Rh₇Sn₃ [C2/m] | DFT-r2SCAN | shear modulus G: 83.6 GPa | Young modulus: 221 GPa | Poisson ratio: 0.32 | mass density: 11.6 g/cm3 | bulk modulus B: 209 GPa | universal anisotropic index: 0.50